1. bare AlN(10-10), C atom (bonded to 3 H and C; 2.5 Å above the adsorbate-free surface's top heavy atom) of intact adsorbed AlEt3, coverage 1.08 per nm²: HSE06 ΔSCF on r2SCAN+rVV10 geometries (remark: not checked against measurements; partly dissociated, with a bond stretched by over 18%; at best metastable, as a reacted form is lower) C 1s BE shift from gas-phase Et3Al (reference atom: C bonded to 3 H and C) -0.57 eV
2. β-Si3N4(0001) surface with 6.0 NH2 and 6.0 NH groups per nm², C atom (in C7H9Ru; bonded to H, 2 C and Ru; one of 4 alike) of the adsorbed product of the step N-H* + Ru(EtCp)2 → N-Ru(EtCp)* + EtCpH, areal coverage of 0.67 per square nanometer: PBEsol ΔSCF on r2SCAN+rVV10 geometries (remark: not checked against measurements; the product may have lower forms) core-level C 1s binding-energy shift (relative to C bonded to H, 2 C and Ru in gaseous Ru(EtCp)2, the lower in binding energy of 2 such) -1.22 eV
3. amorphous Si2N2O with 1.7 NH2, 3.4 OH and 3.4 NH per nm², C atom (bonded to 3 H and Al; one of 3 alike) of intact adsorbed AlMe3, coverage 0.85 per nm²: HSE06 ΔSCF on r2SCAN+rVV10 geometries (remark: not checked against measurements; one small patch, and a learned potential made the glass; the surface is metastable, as it has a lower form) C 1s BE shift from the vapor-phase AlMe3 value for C with bonds to 3 H and Al -1.59 eV
4. 4H-SiC substrate with its polar faces covered by nitrided SiO2, C atom (bonded to 3 Si at 1.80 to 1.82 Å; 1.9 Å from the defect's centre; 3.4 Å into the 4H-SiC from the interface at the C face (000-1) of 4H-SiC) at interstitial H (charge -1; 2.1 Å into the 4H-SiC from the interface at the C face (000-1) of 4H-SiC) in a stack: HSE06 ΔSCF (remark: atoms' shifts narrowly missed their lab check; one small model of the interface) E_B(C 1s, with defect) − E_B(C 1s, same atom without defect) -2.04 eV
5. HfO2(-111) (monoclinic, hydroxylated, 2.3 terminal OH nm⁻² + 2.3 bridging OH nm⁻²), C atom (in C10H24N3W; bonded to N and 3 C; C-N 1.44 Å, C-C 1.53 to 1.54 Å) of the adsorbed product of the step O-H* + W(NtBu)2(NMe2)2 → O-W(NtBu)2(NMe2)* + HNMe2, areal coverage of 0.76 per square nanometer: r2SCAN ΔSCF on r2SCAN+rVV10 geometries (remark: not checked against measurements; the product may have lower forms) core-level C 1s binding-energy shift (relative to C bonded to N and 3 C in gaseous W(NtBu)2(NMe2)2) 0.21 eV, initial-state part of the C 1s shift (relative to C bonded to N and 3 C in gaseous W(NtBu)2(NMe2)2) 0.98 eV, final-state (screening) part of the C 1s shift (relative to C bonded to N and 3 C in gaseous W(NtBu)2(NMe2)2) -0.77 eV
6. α-Al2O3(0001) chlorinated to 5.1 terminal Cl and 5.1 bridging OH per nm², C atom (in C4H13N2Si; bonded to 3 H and N; C-N 1.50 Å; one of 2 alike) of the adsorbed product of the step O-H* + SiH(NMe2)3 → O-SiH(NMe2)2* + HNMe2, areal coverage of 0.73 per square nanometer: r2SCAN ΔSCF on r2SCAN+rVV10 geometries (remark: not checked against measurements; the product may have lower forms) C 1s XPS chemical shift vs. gas-phase SiH[N(CH3)2]3 (C bonded to 3 H and N) 1.38 eV, C 1s core-level shift in the initial-state approximation, referenced to C bonded to 3 H and N in gaseous HSi(NMe2)3 2.45 eV, final-state (screening) part of the C 1s shift relative to C bonded to 3 H and N in gaseous SiH(NMe2)3 -1.07 eV
7. bare monoclinic-phase ZrO2 (001) substrate, C atom (in C5H7O2; bonded to O and 2 C; one of 2 alike) of reacted acetylacetone (enol) (split into C5H7O2 (on Zr) and H (on O)), areal coverage of 0.93 per square nanometer: PBEsol ΔSCF on r2SCAN+rVV10 geometries (remark: not checked against measurements; the surface is metastable, as it has a lower form; other products may be lower; less sure, as electrons probably drifted into a level that the hole pulls down) core-level C 1s binding-energy shift relative to C bonded to O and 2 C in gaseous Hacac, C-O 1.25 Å, C-C 1.43 to 1.50 Å 0.00 eV
8. bare r-TiO2(110) (rutile phase), C atom (in CHO2; bonded to H and 2 O) of reacted HCOOH (split into CHO2 (on Ti) and H (on O)), areal coverage of 0.87 per square nanometer: HSE06 ΔSCF on r2SCAN+rVV10 geometries (remark: not checked against measurements; other products may be lower; less sure, as electrons probably drifted into a level that the hole pulls down) E_B(C 1s) − E_B(C 1s of gaseous HCOOH, site bonded to H and 2 O) -1.03 eV
9. adsorbate-free Rh(111), C atom (bonded to 3 C, and to Rh of the surface) of intact adsorbed Pt(MeCp)Me3, areal coverage of 1.01 per square nanometer: PBEsol ΔSCF on r2SCAN+rVV10 geometries (remark: not checked against measurements; partly dissociated, with a bond stretched by over 18%) core-level C 1s binding-energy shift (relative to C bonded to 3 C and Pt in gaseous Pt(MeCp)Me3, after adding the adsorbate-free surface's work function) -1.58 eV
10. clean, dimerized Si0.5Ge0.5(100) with p(2x2) dimer buckling, C atom (bonded to 3 H and Si; one of 3 alike) of intact adsorbed SiHMe3, areal coverage of 0.82 per square nanometer: PBEsol ΔSCF on r2SCAN+rVV10 geometries (remark: not checked against measurements; one random arrangement of the alloy) core-level C 1s binding-energy shift (relative to C bonded to 3 H and Si in gaseous SiHMe3) -0.58 eV
11. beta-Ga2O3 in C2/m, Be on Ga's site next to C on O's site, charge +1, on the O site with 3 Ga at 1.84 to 1.94 Å and the Ga site with 4 O at 1.84 to 1.87 Å, atom: C with 1 O at 1.28 Å, 1 Be at 1.68 Å and 1 Ga at 2.04 Å, part of the defect: HSE06 ΔSCF on r2SCAN geometries (remark: such values missed their lab check) ΔE_B(C 1s) relative to C_i (q = +4) -6.61 eV
12. bare Cu(110), C atom (in C2H6N; bonded to 3 H and N; one of 2 alike) of the adsorbed product of the step SiMe3(NMe2) → SiMe3* + NMe2*, coverage 0.93 per nm²: r2SCAN ΔSCF on r2SCAN+rVV10 geometries (remark: not checked against measurements; the product may have lower forms) core-level C 1s binding-energy shift (relative to C bonded to 3 H and N in gaseous SiMe3(NMe2), after adding the adsorbate-free surface's work function) -1.79 eV, initial-state term of the carbon 1s core-level shift (CLS) after adding the adsorbate-free surface's work function, taking carbon bonded to 3 H and N in an isolated (CH₃)₃SiN(CH₃)₂ molecule as zero 0.54 eV, final-state term of ΔE_B(C 1s) relative to C bonded to 3 H and N in gaseous (CH3)3SiN(CH3)2 (adsorbate-free work function φ added to the surface E_B) -2.33 eV
13. gaseous cyclohexene, C atom (bonded to 2 H and 2 C; C-C 1.50 to 1.53 Å; one of 2 alike), isolated molecule: CCSD(T) with a fixed core hole on r2SCAN+rVV10 geometries C 1s binding energy shift relative to C bonded to 4 H in gas-phase CH4 -0.34 eV
14. adsorbate-free Ta(110), C atom (in C5H5Ru; bonded to H, 2 C and Ru; one of 5 alike) of the adsorbed product of the step RuCp2 → Ru(C5H5)* + C5H5*, areal coverage of 0.81 per square nanometer: r2SCAN ΔSCF on r2SCAN+rVV10 geometries (remark: not checked against measurements; the product may have lower forms) C 1s core-level shift relative to C bonded to H, 2 C and Ru in gas-phase RuCp2 (adsorbate-free surface's work function added) -0.95 eV, initial-state part of the C 1s shift (relative to C bonded to H, 2 C and Ru in gaseous RuCp2, after adding the adsorbate-free surface's work function) 1.19 eV, final-state (screening) part of the C 1s shift (relative to C bonded to H, 2 C and Ru in gaseous RuCp2, after adding the adsorbate-free surface's work function) -2.14 eV
15. adsorbate-free W(110), C atom (bonded to 3 H and S) of intact adsorbed MeSO3H, areal coverage of 0.88 per square nanometer: r2SCAN ΔSCF on r2SCAN+rVV10 geometries (remark: not checked against measurements; at best metastable, as a reacted form is lower) core-level C 1s binding-energy shift (relative to C bonded to 3 H and S in gaseous MeSO3H, after adding the adsorbate-free surface's work function) -1.36 eV, initial-state part of the C 1s shift (relative to C bonded to 3 H and S in gaseous MeSO3H, after adding the adsorbate-free surface's work function) 0.79 eV, final-state (screening) part of the C 1s shift (relative to C bonded to 3 H and S in gaseous MeSO3H, after adding the adsorbate-free surface's work function) -2.15 eV
16. clean In2O3(111) (bixbyite, space group Ia-3), C atom (in CHO2; bonded to H and 2 O) of reacted HCOOH (split into CHO2 (on In) and H (on O)), areal coverage of 0.56 per square nanometer: HSE06 ΔSCF on r2SCAN+rVV10 geometries (remark: not checked against measurements; other products may be lower; less sure, as electrons probably drifted into a level that the hole pulls down) E_B(C 1s) − E_B(C 1s of gaseous HCOOH, site bonded to H and 2 O) -1.73 eV
17. Ir(111)-(2×2) with 0.25 ML of O in fcc sites, C atom (bonded to O and Co; one of 2 alike) of intact adsorbed Co(CO)3(NO), areal coverage of 0.98 per square nanometer: r2SCAN ΔSCF on r2SCAN+rVV10 geometries (remark: not checked against measurements; partly dissociated, with a bond stretched by over 18%; at best metastable, as a reacted form is lower) C 1s CLS with the bare substrate's work function added, vs. gaseous Co(CO)3(NO) (C site bonded to O and Co) -2.10 eV, initial-state part of the C 1s shift (relative to C bonded to O and Co in gaseous Co(CO)3(NO), after adding the adsorbate-free surface's work function) 0.63 eV, final-state (screening) part of the C 1s shift (relative to C bonded to O and Co in gaseous Co(CO)3(NO), after adding the adsorbate-free surface's work function) -2.73 eV
18. bare NiSi(010), in the setting Pnma, whose b is the shortest axis, C atom (bonded to 3 H and N; one of 6 alike) of intact adsorbed ZrCp(NMe2)3, coverage 0.44 per nm²: RPBE ΔSCF on r2SCAN+rVV10 geometries (remark: not checked against measurements; the thin slab distorts; the surface is metastable, as it has a lower form; partly dissociated, with a bond stretched by over 18%; a charge-transfer final state, so the main line may lie higher) C 1s BE shift (adsorbate-free surface WF added, ref. C bonded to 3 H and N in ZrCp(NMe2)3 gas) -0.11 eV
19. bare TiN(100), C atom (in CH3; bonded to 3 H, and to Ti of the surface) of the adsorbed product of the step AlMe2Cl → AlMeCl* + Me*, coverage 0.86 per nm²: RPBE ΔSCF on r2SCAN+rVV10 geometries (remark: not checked against measurements; the program warned about the relaxation's electronic state; the product may have lower forms) vacuum-referenced C 1s BE shift (adsorbate-free substrate's work function added) from the vapor-phase Me2AlCl value for C with bonds to 3 H and Al -4.33 eV
20. bare GaN(10-10) surface, C atom (bonded to H, 2 C and Ru; C-C 1.42 to 1.52 Å, C-Ru 2.23 Å; one of 2 alike) of intact adsorbed RuCp2, areal coverage of 1.01 per square nanometer: PBEsol ΔSCF on r2SCAN+rVV10 geometries (remark: not checked against measurements; partly dissociated, with a bond stretched by over 18%) core-level C 1s binding-energy shift (relative to C bonded to H, 2 C and Ru in gaseous RuCp2) -1.20 eV
21. Ru(0001) slab with an ordered (2×2) overlayer of O adatoms in threefold hcp positions (¼ monolayer), C atom (bonded to 2 H and 2 C; one of 2 alike) of intact adsorbed BuSH, areal coverage of 0.99 per square nanometer: r2SCAN ΔSCF on r2SCAN+rVV10 geometries (remark: not checked against measurements; the hole is probably overscreened in this small cell) core-level C 1s binding-energy shift (relative to C bonded to 2 H and 2 C in gaseous BuSH, the lower in binding energy of 2 such, after adding the adsorbate-free surface's work function) -0.69 eV, initial-state part of the C 1s shift (relative to C bonded to 2 H and 2 C in gaseous BuSH, the lower in binding energy of 2 such, after adding the adsorbate-free surface's work function) 0.94 eV, final-state (screening) part of the C 1s shift (relative to C bonded to 2 H and 2 C in gaseous BuSH, the lower in binding energy of 2 such, after adding the adsorbate-free surface's work function) -1.63 eV
22. adsorbate-free (111) surface of CoSi2 with Si/Co/Si as its top three atomic layers, C atom (in a molecule with no bond to the surface; bonded to 3 H and C; one of 3 alike) of intact adsorbed GaEt3, areal coverage of 0.91 per square nanometer: r2SCAN ΔSCF on r2SCAN+rVV10 geometries (remark: not checked against measurements; at best metastable, as a reacted form is lower) ΔBE (C 1s, adsorbate-free surface WF added) vs. C bonded to 3 H and C in TEGa gas -1.65 eV, initial-state part of the C 1s shift (relative to C bonded to 3 H and C in gaseous GaEt3, after adding the adsorbate-free surface's work function) 0.17 eV, final-state (screening) part of the C 1s shift (relative to C bonded to 3 H and C in gaseous GaEt3, after adding the adsorbate-free surface's work function) -1.82 eV
23. α-cristobalite SiO2(101) with 4.9 single silanols per nm², C atom (in a molecule with no bond to the surface; bonded to 3 H and C; one of 6 alike) of intact adsorbed 2,2,6,6-tetramethyl-3,5-heptanedione (enol), coverage 0.61 per nm²: HSE06 ΔSCF on r2SCAN+rVV10 geometries (remark: not checked against measurements) core-level C 1s binding-energy shift (relative to C bonded to 3 H and C in gaseous Hthd, a mean over 6 such atoms) -0.09 eV
24. bare Ge(100), with buckled dimers (p(2×2)), C atom (in C2H6In; bonded to 3 H and In; one of 2 alike) of the adsorbed product of the step InMe3 → InMe2* + Me*, coverage 0.78 per nm²: PBEsol ΔSCF on r2SCAN+rVV10 geometries (remark: not checked against measurements; the product may have lower forms) C 1s core-level shift relative to C bonded to 3 H and In in gas-phase InMe3 -1.49 eV